Simulation summary

Within EV93, the (100) surface of YCoSn [Pnma] (14.4 Å film) is found to have a density of states within about 0.2 eV of the Fermi energy of 0.728 states/eV per atom.
Within r2SCAN+SOC, In1 La8 Mg2(001) surface [C2/m] (7.6 Å thick film) is found to have a density of states within about 0.2 eV of the Fermi energy of 1.205 states/eV per atom.
tetragonal U$_{3}$Si(101) surface (7.3 Å thick film) was studied in r2SCAN+SOC, where its density of states within about 0.2 eV of the Fermi energy equals 2.587 states/eV per atom.
C1 Hf2 Sn1(11$\bar{2}$0) surface [R3m] (9.9 Å thick film) was studied in HSEsol, where its density of states within about 0.2 eV of the Fermi energy equals 0.425 states/eV per atom.
The (010) surface of VNiGe [P21/m] (6.1 Å film) was studied in DFT (r2SCAN), where its density of states within about 0.2 eV of the Fermi energy equals 0.902 states/eV per atom.
A (100) film of MgLaY (about 8 Å thick) was studied in DFT (r2SCAN), where its density of states within about 0.2 eV of the Fermi energy equals 1.200 states/eV per atom.
Within HISS, a (0001) film of Au8AgZn6 (about 11 Å thick (on the ordered crystal's own axes)) is found to have a density of states within about 0.2 eV of the Fermi energy of 0.244 states/eV per atom.
Hf1 N4 Nb1 Zr2(110) surface [P4/mmm] (6.7 Å thick film) was studied in hybrid DFT (HSE06), where its density of states within about 0.2 eV of the Fermi energy equals 0.289 states/eV per atom.
Ba4CaZn [P4/mmm] was studied in hybrid DFT (HSE06), where its density of states within about 0.2 eV of the Fermi energy equals 1.082 states/eV per atom.
C1 S2 Se3 Y6(010) surface [C2/m] (5.8 Å thick film) was studied in DFT (r2SCAN), where its density of states within about 0.2 eV of the Fermi energy equals 0.656 states/eV per atom.
perovskite SrIrO$_{3}$(100) surface (11.2 Å thick film) was studied in hybrid DFT (HSE06) (remark: doubtful: the cells may differ in a second way, such as a distortion that only some of them made, so their differences needn't come from the stated change), where its density of states within about 0.2 eV of the Fermi energy equals 0.363 states/eV per atom.
Ag5 S1 Se2(100) surface [Imm2] (10.9 Å thick film) was studied in v2-sregTM, where its density of states within about 0.2 eV of the Fermi energy equals 0.512 states/eV per atom.
Al2 Ga1 Ni4 Y1(11$\bar{2}$0) surface [R$\bar{3}$m] (8.0 Å thick film) was studied in optPBE-vdW, where its density of states within about 0.2 eV of the Fermi energy equals 0.607 states/eV per atom.
Within DFT (r2SCAN), a (001) film of As2 Hf1 Ni1 (approximately 13 Å thick, indexed in the ordered unit cell, with Sb on the outermost As sites) is found to have a density of states within about 0.2 eV of the Fermi energy of 0.388 states/eV per atom.
Within r2SCAN+SOC, Ag2 Al1(010) surface [P2$_{1}$/m] (7.5 Å thick film) is found to have a density of states within about 0.2 eV of the Fermi energy of 0.257 states/eV per atom.
Within DFT-PBEsol, orthorhombic PtSi(110) surface (9.1 Å thick film) is found to have a density of states within about 0.2 eV of the Fermi energy of 0.338 states/eV per atom.